{"formula": "Al1 Ga1 O6 Zn3", "sg": "#160", "xc": "DFT (PBE)", "hole effective mass m_h* harmonically averaged over directions [m_e]": 1.154}
{"formula": "defect chalcopyrite zinc thiogallate", "sg": "#82", "case": "-1% biaxial strain in the (001) plane", "xc": "DFT (PBEsol)", "hole effective mass m_h* harmonically averaged over directions [m_e]": 0.407, "E_strained − E_unstrained [meV/atom]": 1.057, "average in-plane stress (tensile positive) [GPa]": -0.716}
{"formula": "InGaO3", "sg": "Cm", "case": "+1.6% uniaxial strain along [001]", "xc": "DFT (PBE)", "remark": "doubtful", "hole effective mass m_h* harmonically averaged over directions [m_e]": 1.984}
{"formula": "Pb1 Te2 Zn1", "sg": "#156", "xc": "rev-vdW-DF2", "hole effective mass m_h* harmonically averaged over directions [m_e]": 0.381}
{"formula": "lithium hydroxide", "sg": "#129", "xc": "r2SCAN+D3(BJ)", "hole effective mass m_h* harmonically averaged over directions [m_e]": 1.838}
{"formula": "Ga1 In2 Lu1 O6", "sg": "#146", "xc": "vdW-DF-cx", "remark": "doubtful", "hole effective mass m_h* harmonically averaged over directions [m_e]": 2.241}
{"formula": "Ge3 N8 Si3", "sg": "#6", "case": "+0.5% uniaxial strain along [001]", "xc": "rev-vdW-DF2", "hole effective mass m_h* harmonically averaged over directions [m_e]": 1.250}
{"formula": "MnMgCl2Br2", "sg": "C2/m", "xc": "DFT (LDA)", "remark": "doubtful", "hole effective mass m_h* harmonically averaged over directions [m_e]": 0.972}
{"formula": "alpha-gallium orthophosphate", "case": "-1% biaxial strain in the (0001) plane", "xc": "DFT (PBE)", "remark": "doubtful", "hole effective mass m_h* harmonically averaged over directions [m_e]": 8.166}
{"formula": "Hf1 N8 Si5", "sg": "#6", "case": "+3.6% biaxial strain in the (001) plane", "xc": "GFN1-xTB (tight binding)", "hole effective mass m_h* harmonically averaged over directions [m_e]": 2.421, "E_strained − E_unstrained [meV/atom]": 24.57, "average in-plane stress (tensile positive) [GPa]": 8.826}
{"formula": "Ge1 Sc4 Te7", "sg": "#164", "xc": "DFT (PBE)", "hole effective mass m_h* harmonically averaged over directions [m_e]": 0.346}
{"formula": "Mo1 S4 W1", "case": "2D form, -1% uniaxial strain in its plane, at right angles to a shortest lattice vector", "xc": "DFT (PBE)", "hole effective mass m_h* harmonically averaged over directions [m_e]": 0.507}
{"formula": "Hf1 O8 Sn1 Ti2", "sg": "#3", "xc": "DFT (LDA)", "remark": "doubtful", "hole effective mass m_h* harmonically averaged over directions [m_e]": 2.619}
{"formula": "Cl1 Cu1 Ga1 P1", "sg": "#24", "case": "-1.5% biaxial strain in the (001) plane, other dimensions held", "xc": "GLLB-SC", "hole effective mass m_h* harmonically averaged over directions [m_e]": 0.623}
{"formula": "cesium lead triiodide", "sg": "#140", "case": "+3.6% uniaxial strain along [100]", "xc": "rSCAN", "hole effective mass m_h* harmonically averaged over directions [m_e]": 0.208}
{"formula": "Ge2 O6 Sn1", "sg": "#5", "case": "-2.4% biaxial strain in the (001) plane", "xc": "TPSS", "remark": "doubtful", "hole effective mass m_h* harmonically averaged over directions [m_e]": 4.081}
{"formula": "Al2 La1 O6 Y1", "sg": "#121", "case": "+2% biaxial strain in the (100) plane", "xc": "r2SCAN+D3(BJ)", "hole effective mass m_h* harmonically averaged over directions [m_e]": 0.997, "E_strained − E_unstrained [meV/atom]": 11.56, "average in-plane stress (tensile positive) [GPa]": 8.589}
{"formula": "Hf1 O6 Pb1 Sc2", "sg": "#31", "xc": "DFT (PBE)", "hole effective mass m_h* harmonically averaged over directions [m_e]": 1.892}
{"formula": "Ag1 Cl4 Cu3", "sg": "#215", "xc": "DFT (LDA)", "hole effective mass m_h* harmonically averaged over directions [m_e]": 0.802}
{"formula": "Bi2 O6 Sr1 Ti1", "sg": "#155", "xc": "AM05", "hole effective mass m_h* harmonically averaged over directions [m_e]": 0.552}
{"formula": "Al3 Ga5 N8", "sg": "#8", "case": "-2.4% biaxial strain in the (001) plane", "xc": "DFT (PBE)", "hole effective mass m_h* harmonically averaged over directions [m_e]": 0.593, "E_strained − E_unstrained [meV/atom]": 18.22, "average in-plane stress (tensile positive) [GPa]": -11.01}
{"formula": "bridgmanite (magnesium metasilicate)", "sg": "#62", "case": "+0.75% uniaxial strain along [100]", "xc": "DFT (PBEsol)", "hole effective mass m_h* harmonically averaged over directions [m_e]": 1.397, "E_strained − E_unstrained [meV/atom]": 0.571, "σ (uniaxial, tension positive) [GPa]": 3.363}
{"formula": "thallium lead iodide", "sg": "#63", "case": "+1.5% shear strain between [001] and [100]", "xc": "DFT (PBEsol)", "hole effective mass m_h* harmonically averaged over directions [m_e]": 0.815}
{"formula": "magnesium metagermanate", "sg": "#99", "case": "at 1 GPa", "xc": "revPBE+D3(BJ)", "remark": "doubtful", "hole effective mass m_h* harmonically averaged over directions [m_e]": 1.181}
{"formula": "alpha-quartz SiO2", "sg": "P3221", "xc": "GLLB-SC", "remark": "doubtful", "hole effective mass m_h* harmonically averaged over directions [m_e]": 4.015}
{"formula": "HfZr2TiO8", "sg": "I-4", "case": "+3% uniaxial strain along [001], other dimensions held", "xc": "DFT (PBE)", "hole effective mass m_h* harmonically averaged over directions [m_e]": 1.628}
{"formula": "Al1 B2 In1 P4", "sg": "#38", "xc": "AM05", "hole effective mass m_h* harmonically averaged over directions [m_e]": 0.265}
{"formula": "Ag3 Cl4 Li1", "sg": "#12", "case": "+3% biaxial strain in the (001) plane", "xc": "DFT (PBEsol)", "remark": "doubtful", "hole effective mass m_h* harmonically averaged over directions [m_e]": 0.958}
{"formula": "BaPbTi2O6", "sg": "Pmm2", "case": "+1.5% shear strain between [001] and [010]", "xc": "PW91", "remark": "doubtful", "hole effective mass m_h* harmonically averaged over directions [m_e]": 0.911}
{"formula": "Mg4ZrN4", "sg": "P-43m", "case": "+1% biaxial strain in the (001) plane", "xc": "DFT (PBE)", "hole effective mass m_h* harmonically averaged over directions [m_e]": 1.253, "E_strained − E_unstrained [meV/atom]": 2.007, "average in-plane stress (tensile positive) [GPa]": 2.468}
{"formula": "Na3SbS3", "sg": "R3c", "case": "at 2 GPa", "xc": "DFT (PBEsol)", "hole effective mass m_h* harmonically averaged over directions [m_e]": 0.788}
{"formula": "In2GaAlO6", "sg": "Cm", "case": "+1% biaxial strain in the (001) plane", "xc": "LAK", "hole effective mass m_h* harmonically averaged over directions [m_e]": 2.450}